Calculated properties

| compound | case | method | remark | result |
|---|---|---|---|---|
| non-crystalline In₂O₃ | In atom (bonded to 6 O and 1 H; to 6 O without the defect; 2.02 Å from the defect) at interstitial H (charge -1; as H on metal; nearest metals In at 1.8 Å, In at 2.0 Å, In at 2.2 Å, In at 3.0 Å and In at 3.4 Å) | r2SCAN | such values missed their lab check, which had only other elements; a learned potential made the glass; usually not the lowest form at this charge; includes a lasting rearrangement of the glass | ¹¹⁵In nuclear quadrupole coupling constant (C_Q) -252 MHz; EFG asymmetry parameter η 0.65 |
| amorphous In-Ga oxide (In:Ga = 1:5) | In atom (bonded to 6 O at 2.12 to 2.40 Å), defect-free, quenched sample 2 | r²SCAN with semicore states | such values missed their lab check, which had only other elements; a learned potential made the glass | ¹¹⁵In nuclear quadrupole coupling constant (C_Q) 163 MHz |
| non-crystalline InGaZnO₄ | In atom (bonded to 5 O at 2.06 to 2.34 Å), quenched sample no. 5, free of defects | HSE06 on r²SCAN geometries | such values missed their lab check, which had only other elements; a learned potential made the glass | ¹¹⁵In nuclear quadrupole coupling constant (C_Q) 201 MHz |
| indium gallium oxide (amorphous, 1 In per 1 Ga) | In atom (bonded to 5 O at 2.03 to 2.27 Å), quenched sample no. 2, free of defects | HSE06 on r²SCAN geometries | such values missed their lab check, which had only other elements; a learned potential made the glass; the sign means little, as η is near 1 | ¹¹⁵In nuclear quadrupole coupling constant (C_Q) -218 MHz |
| In-Ga-Zn oxide (amorphous, 2:1:2 metal atomic ratio) | In atom (bonded to 5 O; to 6 O without the defect; 2.37 Å from the defect) at an O vacancy holding one H (charge -1; as H on metal; the missing O was bonded to 3 In and 1 Ga; nearest metals Ga at 1.6 Å, In at 2.2 Å, In at 2.4 Å, In at 2.5 Å and Ga at 3.4 Å) | r2SCAN | such values missed their lab check, which had only other elements; a learned potential made the glass; it may ionize in a larger cell; metals trap two of the electrons, and in HSE06 such forms are almost never as stable as charge +1; includes a lasting rearrangement of the glass | ¹¹⁵In nuclear quadrupole coupling constant (C_Q) 183 MHz; EFG asymmetry parameter η 0.84 |
| In-Ga-Zn oxide (amorphous, 3:1:1 metal atomic ratio) | In atom (with a share of the trapped electrons; neighbours O at 2.15, 2.18, 2.21, 2.22 and 2.25 Å; nearest metal In at 2.89 Å; 2.55 Å from the defect) at interstitial H (charge -1; as a hydroxyl; nearest metals Zn at 2.3 Å, Zn at 2.5 Å, In at 2.5 Å, In at 2.8 Å and Ga at 3.0 Å) | HSE06 on r²SCAN geometries | such values missed their lab check, which had only other elements; a learned potential made the glass; metals trap two of the electrons, and in HSE06 such forms are almost never as stable as charge +1; includes a lasting rearrangement of the glass | ¹¹⁵In nuclear quadrupole coupling constant (C_Q) 142 MHz; EFG asymmetry parameter η 0.73 |
| In-Ga-Zn oxide (amorphous, 5:1:6 metal atomic ratio) | In atom (bonded to 5 O at 2.07 to 2.20 Å), quenched sample no. 1, free of defects | LAK on r²SCAN geometries | such values missed their lab check, which had only other elements; a learned potential made the glass | ¹¹⁵In nuclear quadrupole coupling constant (C_Q) 176 MHz |
| amorphous In-Zn oxide (In:Zn = 1:1) | In atom (bonded to 5 O; to 6 O without the defect; 2.69 Å from the defect) at an O vacancy holding one H (charge +1; as H on metal; the missing O was bonded to 3 In and 1 Zn; nearest metals Zn at 1.9 Å, In at 2.2 Å, In at 2.6 Å, In at 2.7 Å and Zn at 2.7 Å) | LAK on r²SCAN geometries | such values missed their lab check, which had only other elements; a learned potential made the glass; the sign means little, as η is near 1 | ¹¹⁵In nuclear quadrupole coupling constant (C_Q) 206 MHz |